Computed values

According to RPBE, Cu at the Σ5 (310)[001] symmetric tilt grain boundary in fcc Ir (one solute atom per 0.94 nm²) (remark: only its sign in r2SCAN was checked against measurements) has a change in Griffith work of interfacial separation per solute atom (Rice-Wang, negative if embrittling), solute at the energetically preferred site on either fracture surface of -0.89 eV.